Calculated properties

DFT (LDA) predicts that rutile TiO2 with 1 Nd for Ti and 1 Ta for Ti in 8 formula units (lowest arrangement found, stress-free, space group P1, the ideal rutile cell's axes a ≤ b) (remark: not checked against measurements; functionals give different forms of the rutile cell; undoped rutile TiO2 comes out much too soft; includes local shifts around the defects) has a mean Ti polar displacement along the a axis of 0.079 Å, a mean Ti polar displacement ⟨u_b⟩ of 0.024 Å and an avg. Ti polar shift ∥ c of 0.015 Å.
DFT (LDA) gives rutile TiO2 ((110) film clamped to the lattice of SnO2, space group Ima2, the ideal rutile cell's axes a ≤ b) (remark: not checked against measurements; undoped rutile TiO2 comes out much too soft) a mean Ti polar displacement along the a axis of 0.000 Å, a mean Ti polar displacement ⟨u_b⟩ of 0.000 Å and an avg. Ti polar shift ∥ c of 0.297 Å.
DFT-PBEsol predicts that a (001) superlattice of perovskite SrTiO3 and BaTiO3 (1 and 3 cation planes in turn, stress-free, space group Cm, pseudocubic axes a ≤ b) (remark: not checked against measurements; omits the quantum motion that keeps real SrTiO3 non-polar) has a mean Ti polar displacement along the a axis of 0.089 Å, a mean Ti polar displacement ⟨u_b⟩ of 0.089 Å and an avg. Ti polar shift ∥ c of 0.094 Å.
DFT-PBEsol gives a (110)-oriented TiO2/ZrO2 superlattice in the rutile structure (period of 1 + 3 cation planes, relaxed to zero stress, space group Pm, axes a ≤ b referred to the ideal rutile cell) (remark: not checked against measurements; undoped rutile TiO2 comes out much too soft) a mean Ti polar displacement along the a axis of 0.124 Å, a mean Ti polar displacement ⟨u_b⟩ of 0.124 Å and an avg. Ti polar shift ∥ c of 0.030 Å.
DFT-PBEsol predicts that perovskite-structured CaTiO3 ((001) film at +3% biaxial strain, space group Pmn21, pseudocubic axes a ≤ b) (remark: not checked against measurements) has a mean Ti polar displacement along the a axis of 0.129 Å, a mean Ti polar displacement ⟨u_b⟩ of 0.129 Å and an avg. Ti polar shift ∥ c of 0.000 Å.
r2SCAN+rVV10 gives (P, N) co-doped rutile TiO2 with 2 P replacing Ti and 2 N replacing O in 8 formula units (lowest-energy configuration found, relaxed to zero stress, space group C2, parent rutile axes with a ≤ b) (remark: not checked against measurements; the rutile cell is partly reconstructed; undoped rutile TiO2 comes out much too soft; includes local shifts around the defects) a mean Ti polar displacement along the a axis of 0.118 Å, a mean Ti polar displacement ⟨u_b⟩ of 0.118 Å and an avg. Ti polar shift ∥ c of 0.000 Å.
r2SCAN+rVV10 gives Zr-doped anatase TiO2 (5 Zr replacing Ti per 8 f.u.) (one SQS realization, zero-stress geometry, s.g. P2, axes in the parent anatase setting with a ≤ b) (remark: not checked against measurements; includes local shifts around the defects) a mean Ti polar displacement along the a axis of 0.004 Å, a mean Ti polar displacement ⟨u_b⟩ of 0.004 Å, an avg. Ti polar shift ∥ c of 0.000 Å and an ionic polarization P_ion (nominal charges) of 0.1 μC/cm2.
r2SCAN+rVV10 predicts that rutile TiO2 with 1 Al for Ti and 1 F for O in 8 formula units (lowest arrangement found, stress-free, space group Cm, the ideal rutile cell's axes a ≤ b) (remark: not checked against measurements; undoped rutile TiO2 comes out much too soft; includes local shifts around the defects) has a mean Ti polar displacement along the a axis of 0.013 Å, a mean Ti polar displacement ⟨u_b⟩ of 0.013 Å, an avg. Ti polar shift ∥ c of 0.052 Å and an ionic polarization P_ion (nominal charges) of 9.2 μC/cm2.